Simulation summary

CGe₆Si₇ [Cm], substitutional Ga impurity at the Si site (Ga(Si)) (site 3 of 7), doped with 7.14% gallium by LAK -> density of states within about 0.4 eV of the Fermi energy 0.109 states/eV per atom
BGaSb₂ [P3m1], neutral Ga on the Sb site (Ga(Sb)) (next to 4 B), 32-atom simulation cell by PBE -> density of states within about 0.4 eV of the Fermi energy 0.143 states/eV per atom